DFT results

crystal, space group, case, experiment, functional, result
Ru3Th4, I-43d, -, -, r²SCAN, crystallographic density D_x 11.93 g cm⁻³; formation energy with respect to competing phases 20 meV/atom; atomization energy per atom 6.57 eV/atom; total DOS at the Fermi energy 0.23 per eV per atom
CdRaSiTe4, Ama2, -, -, r2SCAN+rVV10, crystallographic density D_x 5.59 g cm⁻³; formation energy with respect to competing phases -6 meV/atom; atomization energy per atom 3.34 eV/atom
Cd4Mg5P20PdSi10, I-4, -, -, r²SCAN, crystallographic density D_x 3.17 g cm⁻³; formation energy with respect to competing phases 23 meV/atom
sodium tetraiodoaluminate (NaAlI4), Pnma, -, -, r2SCAN+rVV10, crystallographic density D_x 3.90 g cm⁻³; formation energy with respect to competing phases -29 meV/atom; atomization energy per atom 2.79 eV/atom
Ge2Zr3, P4/mbm, -, -, r²SCAN, crystallographic density D_x 7.14 g cm⁻³; formation energy with respect to competing phases -3 meV/atom; atomization energy per atom 5.86 eV/atom; total DOS at the Fermi energy 0.76 per eV per atom
Cu5K2NaSc4Sn5, P3m1, -, -, r2SCAN+rVV10, crystallographic density D_x 4.54 g cm⁻³; formation energy with respect to competing phases 58 meV/atom; atomization energy per atom 3.83 eV/atom; total DOS at the Fermi energy 0.36 per eV per atom
VRe4B3, I4/mcm, -, -, PBEsol, crystallographic density D_x 15.97 g cm⁻³; formation energy with respect to competing phases 131 meV/atom; total DOS at the Fermi energy 0.58 per eV per atom
IrRh, P-6m2, no spin, -, r²SCAN, crystallographic density D_x 17.50 g cm⁻³; atomization energy per atom 6.24 eV/atom; total DOS at the Fermi energy 1.346 per eV per atom
ZnO, Cmmm, -, "ZnO (hexagonal, P63mc): cohesive energy = 724 kJ/mol (atomization energy at 0 K); ZnO (zincite, P63mc): density = 5.6 g/cm³ (synthetic)", r²SCAN, crystallographic density D_x 6.05 g cm⁻³; formation energy with respect to competing phases 90 meV/atom; atomization energy per atom 3.70 eV/atom
ZrTa8Ni18, I4/mmm, -, -, r²SCAN, crystallographic density D_x 12.24 g cm⁻³; formation energy with respect to competing phases 17 meV/atom; atomization energy per atom 5.99 eV/atom; total DOS at the Fermi energy 0.38 per eV per atom
FeCo3Ga4, Im-3m, -, -, r²SCAN, crystallographic density D_x 8.90 g cm⁻³; formation energy with respect to competing phases 92 meV/atom; atomization energy per atom 3.90 eV/atom; total DOS at the Fermi energy 0.34 per eV per atom
Fe7Ge8Ni8, F-43m, -, -, r²SCAN, crystallographic density D_x 7.19 g cm⁻³; formation energy with respect to competing phases 135 meV/atom; atomization energy per atom 4.44 eV/atom; total DOS at the Fermi energy 0.19 per eV per atom
strontium titanate (SrTiO3), R-3c, -, SrTiO3 (Pm-3m): density = 5.13 g/cm³ (synthetic), r²SCAN, crystallographic density D_x 5.11 g cm⁻³; atomization energy per atom 6.45 eV/atom
AlBi12NaTe21, P3, -, -, r2SCAN+rVV10, crystallographic density D_x 7.12 g cm⁻³; atomization energy per atom 2.78 eV/atom; total DOS at the Fermi energy 0.483 per eV per atom
Bi23MoAs8Se24, Cm, -, -, r2SCAN+rVV10, crystallographic density D_x 7.52 g cm⁻³; formation energy with respect to competing phases 88 meV/atom; atomization energy per atom 3.00 eV/atom
C2N2NaW3, R3m, -, -, r²SCAN, crystallographic density D_x 12.14 g cm⁻³; formation energy with respect to competing phases 32 meV/atom; atomization energy per atom 6.58 eV/atom; total DOS at the Fermi energy 0.30 per eV per atom